Simulation summary

PBEsol run on In-doped SrTiO3 perovskite with 1 In on Ti sites and 1 interstitial hydrogen per 8 f.u., lowest arrangement found, stress-free, space group P1, pseudocubic axes a ≤ b ≤ c, single domain at 0 K and fixed strain (remark: the same calculation in r2SCAN+rVV10 missed its lab check; the cell is polar, so this may be a frozen ferroelectric's response; omits the quantum motion that keeps real SrTiO3 non-polar) finished: relative permittivity ε_r in the b direction from the D–E chord between ±1 MV/cm = 109, P_ind along b (E = 1 MV/cm, stiffer sense) = 8.78 μC/cm², stored energy density at 1 MV/cm along the b axis for the stiffer field polarity = 3.60 J/cm³, P_ind along b at 1 MV/cm (softer field polarity) = 10.35 μC/cm², charged energy density for a b-axis field of 1 MV/cm with the dielectrically softer polarity = 4.17 J/cm³
r²SCAN ΔSCF run on amorphous form of InGaZnO4, Zn atom (neighbours O at 1.87, 1.92, 1.94 and 2.13 Å; nearest metal Zn at 3.05 Å), defect-free, quenched sample 8 (remark: not checked against measurements; a learned potential made the glass) finished: Zn 2p XPS binding energy shift vs. the mean over Zn atoms in the defect-free film = -0.47 eV
HSE06 on r²SCAN geometries run on a-In–Ga–Zn–O with cation ratio In:Ga:Zn = 1:3:2, O atom (bonded to 1 In, 1 Ga and 1 Zn; 2.56 Å from the defect) at an O vacancy holding one H (charge -1; as H on metal; the missing O was bonded to 1 In and 3 Ga; nearest metals Ga at 1.8 Å, Ga at 2.2 Å, In at 2.2 Å, Ga at 2.4 Å and Ga at 3.0 Å) (remark: such values missed their lab check; a learned potential made the glass; metals trap two of the electrons, and in HSE06 such forms are almost never as stable as charge +1; includes a lasting rearrangement of the glass) finished: oxygen-17 quadrupolar coupling C_Q = 3.96 MHz
HSE06 run on zincblende Si0.5Ge0.5, V_Ge center, an ordered alloy, charge -2, spin 1, about D2d symmetry, nucleus: Ge with 4 Si at 2.40 to 2.41 Å, 6.26 Å from the atom with the most spin, mean of 8 alike (remark: a lower, rearranged state exists; the state is in doubt; the isotropic part lacks core polarization) finished: ⁷³Ge A-tensor principal component with the smallest absolute value = -0.68 MHz, ⁷³Ge A-tensor principal component (second largest in magnitude) = -0.70 MHz, largest-magnitude principal value of the ⁷³Ge hyperfine tensor = -1.22 MHz
r²SCAN run on IrAl (CsCl prototype), Σ3 (112)[1-10] symmetric tilt grain boundary, Cl on Al site, one solute atom per 0.88 nm² (remark: not checked against measurements) finished: energy of the solute at its most stable segregation site minus that on a substitutional site in bulk IrAl = -1.34 eV
unimolecular rate theory on PBE0-D3(BJ) run on gaseous CH3N(CH3)CHO, 10 Pa in 100 Pa of N2 (remark: the same calculation in ωB97M-V missed its lab check on main-group rates; faster routes may be missing) finished: log₁₀ of the overall single-step unimolecular decomposition rate (s⁻¹) at 100 °C = -33.9, log₁₀ of the overall single-step unimolecular decomposition rate (s⁻¹) at 200 °C = -23.7, log₁₀ of the overall single-step unimolecular decomposition rate (s⁻¹) at 300 °C = -16.9, log₁₀ of the overall single-step unimolecular decomposition rate (s⁻¹) at 400 °C = -11.9, temperature giving a total first-order rate constant of 0.01 s⁻¹ for one-step unimolecular decomposition = 745 °C
r²SCAN+rVV10 run on a 4-atom Ti cluster on bare β-Mo2N(001), lowest form found, unreacted with the surface (remark: this method missed its lab check; rests on an intact structure that is metastable against reacting with the surface; the slab's magnetism may be an artefact) finished: energy per atom to break the cluster up completely into isolated adatoms on the surface = 0.70 eV, E_detach (one atom to an isolated adatom) = 1.19 eV, excess energy per atom relative to the bulk metal = 0.09 eV, binding energy per atom relative to free atoms (positive = bound) = 4.78 eV, energy cost of dividing into two surface-bound clusters with 2 and 2 atoms = 1.42 eV
a mean-field microkinetic model on optB88-vdW//rev-vdW-DF2 (worse than guessing on published processes) run on thermal ALD of Mo on Mo(110) from Mo(PhEt)2, then O3, then H2, doses: 10 Pa for 2 s then 100 Pa for 10 s then 100 Pa for 10 s, with 5 s purges, PhEt: ethylbenzene (remark: this model missed its lab check; the model has no sink for the precursor's carbon, so any that stays limits growth; saturation is unsure, as dense layers rebuild the surface) finished: low-temperature edge of the ALD window for temperatures scanned from 50 to 400 °C = 375 °C
r²SCAN run on hexagonal VB2, r2SCAN structure finished: Fermi velocity averaged over the Fermi surface = 5.63 ×10⁵ m/s
RPBE at r²SCAN's lattice run on 4H-SiC in P63mc, B_Si-C_Si associate, 4H polytype, charge +1, C1 symmetry, local vibrational mode: the highest of 5 found about its light atoms, mainly a stretch of C-C (remark: the structure may be metastable in r2SCAN; the structure changed as it relaxed; further local modes may be missing) finished: harmonic vibrational wavenumber = 1005 cm^-1
PBEsol ΔSCF on r²SCAN+rVV10 geometries run on uncovered (0001) face of ruthenium, C atom (in CO; bonded to O, and to Ru of the surface) of reacted CoCp(CO)2 (split into C6H5CoO (on Ru) and CO (on Ru)), coverage 0.99 per nm² (remark: its lab check passed, but had no case like this; other products may be lower) finished: BE(C 1s) relative to the Fermi edge with single-line experimental calibration = 285.68 eV
DD-r²SCAN run on monoclinic HfO2 in P21/c, Na_Hf center, net spin 1 μB at charge 0 and 0 μB at charge -1, in a metastable form at charge -1 (remark: such values missed their lab check) finished: vertical emission energy for radiative capture of an electron by the defect in charge state 0 = 2.80 eV, vertical optical ionization energy, electron to the conduction band, initial charge state -1 = 6.13 eV
r²SCAN-D4//ωB97X-D3(BJ) run on the gas-phase dissociative ionization e⁻ + HCOOMe → O2CH + CH3⁺ + 2 e⁻, parent molecule: methyl formate finished: 0 K thermochemical threshold energy = 13.50 eV
RPBE ΔSCF on r²SCAN+rVV10 geometries run on gaseous N,N'-dimethylacetamidine (HMe-amd), C atom (bonded to 3 H and C), isolated molecule finished: vacuum-referenced C 1s core-level binding energy calibrated against one experimental peak = 290.83 eV, C 1s core-level shift with respect to C bound to 4 H atoms in gaseous CH4 = -0.01 eV
r²SCAN-D4//ωB97X-D3(BJ) run on the gas-phase dissociative electron attachment e⁻ + PtHMe3 → PtMe3 + H⁻ (remark: not checked against measurements) finished: 0 K thermochemical threshold energy = 1.61 eV
r²SCAN+rVV10 run on tetragonal ZrO2 (P42/nmc), clamped to the polar phase's (011) plane at +3% biaxial strain, in its own lowest orientation (remark: the tetragonal cell is distorted, and is tetragonal only on average) finished: ECN(Zr) = 5.9, d_mean(Zr), bond length = 2.129 Å, ECN(O) = 3.0, d_mean(O), bond length = 2.130 Å
HISS run on near-interface Ge dangling bond backed by three Ge, GeO2 on Ge(001), model 2, 0.0 Å into the Ge from interface 2 (remark: one site in one model; the same calculation in HSE06 failed its lab check on Si and SiC) finished: defect level (0/-1) above E_V of germanium = 0.26 eV
optB88-vdW//rev-vdW-DF2 run on SiH3N(CH3)2* dissociation to N(CH3)2* + SiH3* over the Ru/Si-terminated CsCl-type RuSi(110) slab (remark: not checked against measurements) finished: Δ_rE for separately adsorbed species = 0.55 eV
r²SCAN+rVV10 run on methylated a-SiO2 representing SiOCH, with surface densities of 2.8 nm⁻² for Si-CH3 and 1.4 nm⁻² for OH, reaction O-H* + AlEt3 → O-AlEt2* + C2H6 (AlEt3 = triethylaluminium), 1.45 nm² cell (remark: not checked against measurements; one patch of a glass that a learned potential made; the slab may have a lower form) finished: ΔE_r for forming the adsorbed products from the non-interacting reactants = -2.61 eV, ΔE_rxn (separated reactants → separated products) = -2.14 eV, E(separated products) − E(separated reactants), with the surface annealed = -2.35 eV, byproduct desorption energy, E_des = 0.47 eV
HSE06+rVV10 on r²SCAN+rVV10 geometries run on single Na atom on freestanding 1H-MoTe2 monolayer with one Te vacancy in the top Te layer (remark: the same calculation in r2SCAN+rVV10 missed its lab check) finished: binding energy at the global-minimum site with respect to the free atom, positive if bound = 2.52 eV, energy at the top of the pass-through barrier, relative to the atom far from the sheet = 1.11 eV, energy at the most stable site relative to an adatom on the pristine sheet = -1.35 eV, energy at the top of the pass-through path measured from the adatom state on the pristine monolayer = 2.28 eV
r²SCAN+rVV10 run on Co(0001) with a single adatom, added Co atom (originally bonded to 3 Co) carrying 1 HCOO, 1.31 nm² cell (remark: a state may be metastable) finished: net Bader charge on the Co atom = 0.42 e, total ligand charge from Bader analysis = -0.68 e, outward movement of the Co atom = 0.02 Å, d_min(Co–surface) = 2.25 Å, number of surface atoms still bonded to the Co atom = 3
r²SCAN+rVV10 run on vacancy-compensated Lu-doped Pca2₁ Hf0.5Zr0.5O2, Lu on 12.5% of cation sites and vacancies on 3.12% of O sites, stress-free, one quasi-random Hf14Zr14Lu4O62 cell (remark: not checked against measurements) finished: direction-averaged optical permittivity = 4.74
RPBE run on W(110)-supported In6 cluster, lowest form found, unreacted with the surface (remark: the same calculation in r2SCAN+rVV10 missed its lab check; a larger cell may hold a lower, longer shape) finished: energy per atom to break the cluster up completely into isolated adatoms on the surface = 0.15 eV, E_detach (one atom to an isolated adatom) = 0.19 eV, binding energy per atom relative to free atoms (positive = bound) = 2.71 eV, energy cost of dividing into two surface-bound clusters with 4 and 2 atoms = 0.26 eV, energy cost of dividing into two surface-bound clusters with 3 and 3 atoms = 0.33 eV
RPBE//r²SCAN+rVV10 run on TiN(111) terminated by a full O overlayer where the next N plane would sit, with one H per three O, reaction OH* + aniline → NHPh* + H2O, 0.93 nm² cell (remark: r2SCAN+rVV10 missed its lab check on barriers) finished: activation energy from the adsorbed state = 3.52 eV, TS energy relative to separated reactants = 3.49 eV
r²SCAN+rVV10 run on β-Si3N4(0001) with 6.0 OH and 6.0 NH per nm², reaction C4H12NSi* + H2 → C4H13NSi + H* at a full inhibitor layer of bis(dimethylamino)dimethylsilane (bound by SiMe2(NMe2)2 + H* → SiC4H12N* + C2H7N; 2.0 per nm²), 1.50 nm² cell (remark: the slab has a lower form) finished: q_Bader of the reacting O atom at the transition state = -1.54 e, q_Bader of the reacting Si atom at the transition state = 3.02 e
B2GP-PLYP-D3(BJ)//ωB97X-D3(BJ) run on gas-phase dissociative electron attachment e⁻ + In(vinyl)3 → In(vinyl)2⁻ + C2H3 (remark: not checked against measurements) finished: 0 K thermochemical threshold energy = 1.53 eV
HSE06 on r²SCAN geometries run on amorphous Ga2O3, O atom (bonded to 3 Ga; to 4 Ga without the defect; 3.00 Å from the defect) at an O vacancy (charge +2; the missing O was bonded to 2 Ga; nearest metals Ga at 2.4 Å, Ga at 2.7 Å, Ga at 3.0 Å, Ga at 3.3 Å and Ga at 3.5 Å) (remark: such values missed their lab check; a learned potential made the glass) finished: oxygen-17 quadrupolar coupling C_Q = 4.05 MHz
rev-vdW-DF2 run on WSe2 (bottom)/WSSe (top) bilayer with stacking sequence AbA CbC and Se-W-S planes in ascending order, sites lettered from the bottom, anions in capitals, strained to a common lattice (remark: not checked against measurements; sensitive to the choice of valence shells) finished: relative energy with respect to AbA BaB stacking = 28.95 meV per unit cell, d_int (distance between the layers' facing atomic planes) = 3.330 Å
ωB97M-V/SMD//B3LYP-D4 run on CH3C(O)OOH + SiH(OH)(GeH3)2 reaction yielding CH3COOH + SiH(OH)(GeH3)(OGeH3) in water, undissociated molecules at 1 mol/L in pure water, no explicit solvent (remark: checked against only a few measurements) finished: free-energy change ΔG from reactants to products at 25 °C = -459.0 kJ/mol, reaction energy (electronic, no ZPE or thermal corrections) = -464.6 kJ/mol
PBE0-D3(BJ)/SMD//B3LYP-D4 run on reaction Sn(OH)3-OSn(OH)2CH3 + HCl (aqueous Sn–O cleavage, tin-oxo resist cluster model), 3 further explicit waters, etchant at 1 mol/L, its parts already together, a path on which the metal first binds the new group (remark: this method missed its lab check; the change with temperature is unreliable; the metal has fewer neighbors than in many solids, so may react far more easily than its film; the metal may hold too few waters; ωB97M-V's barriers on metals are below measured ones; forms with a further bridge, which can be much lower, were left out) finished: log₁₀(k_TST/s⁻¹) per bond (80 °C, [preassociated etchant] = 1 M) = 8.9
ωB97M-V/SMD//B3LYP-D4 with 12 explicit outer waters run on [Sb(C4H3O6)(OH)(H2O)]- (solvent: water), seesaw, singlet, ligand bound by 1 alcohol O and 1 carboxyl O, protonated at alcohol O; ligand, in any protonation state: L-tartrate finished: total IAO charge on the outer water molecules = -0.37 e
B3LYP-D4/C-PCM with no outer waters run on [Cu(NH3)(H2O)4]²⁺ dissolved in water, square pyramidal, doublet finished: largest harmonic wavenumber = 3832 cm^-1